{"compound": "Sc6Ag5Sn", "space_group": "Immm, #71", "method": "rev-vdW-DF2", "DOS near E_F (about ±0.4 eV) [states/eV per atom]": 1.037}
{"compound": "Zr2Ti2CuAg", "space_group": "P4mm", "method": "LDA", "DOS near E_F (about ±0.4 eV) [states/eV per atom]": 0.895}